{"formula": "trigonal Eu2H3Cl", "sg": "P-3m1, trigonal", "xc": "DFT-r2SCAN", "abs(CQ) for Cl [MHz]": 0.367, "highest pure quadrupole resonance frequency of chlorine [MHz]": 0.184}
{"formula": "Ti4RuIr3", "sg": "Fmmm", "xc": "DFT-r2SCAN", "abs(CQ) for Ru [MHz]": 68.8, "highest pure quadrupole resonance frequency of ruthenium [MHz]": 20.3}
{"formula": "orthorhombic Sr2MnZrSe5 (strontium manganese zirconium selenide)", "sg": "Cmc21, orthorhombic", "xc": "r2SCAN+rVV10", "abs(CQ) for Zr [MHz]": 27.8, "highest pure quadrupole resonance frequency of zirconium [MHz]": 8.27}
{"formula": "TlAgThBr6", "sg": "P-31c", "xc": "r2SCAN+rVV10", "abs(CQ) for Th [MHz]": 395, "highest pure quadrupole resonance frequency of thorium [MHz]": 119, "principal EFG component Vzz at the Br site [×10²¹ V/m²]": -8.51, "η of the EFG at Br": 0.45, "abs(CQ) for Br [MHz]": 63.5, "highest pure quadrupole resonance frequency of bromine [MHz]": 32.8}
{"formula": "orthorhombic CuInGa2 intermetallic", "sg": "Cmcm, orthorhombic", "xc": "DFT-r2SCAN", "abs(CQ) for In [MHz]": 171, "highest pure quadrupole resonance frequency of indium [MHz]": 26.4, "principal EFG component Vzz at the Ga site [×10²¹ V/m²]": 1.74, "η of the EFG at Ga": 0.70, "abs(CQ) for Ga [MHz]": 7.18, "highest pure quadrupole resonance frequency of gallium [MHz]": 3.88}
{"formula": "monoclinic C15H11AsOS2", "sg": "Cc, monoclinic", "xc": "r2SCAN+rVV10", "abs(CQ) for O [MHz]": 10.6, "highest pure quadrupole resonance frequency of oxygen [MHz]": 2.95}
{"formula": "triclinic Ba2EuBiO6 (barium europium bismuth oxide)", "sg": "P-1, triclinic", "xc": "DFT-r2SCAN", "abs(CQ) for Bi [MHz]": 7.22, "highest pure quadrupole resonance frequency of bismuth [MHz]": 1.19}
{"formula": "monoclinic Mg2Ni2Ga3 intermetallic", "sg": "C2/m, monoclinic", "xc": "DFT-r2SCAN", "abs(CQ) for Ni [MHz]": 12.8, "highest pure quadrupole resonance frequency of nickel [MHz]": 6.49}